First-principles data

r2SCAN+U predicts that CrTa2O5N (space group Pmn21) has a sizes of spin moments (with spin-orbit coupling, Cr) of 2.45 μB.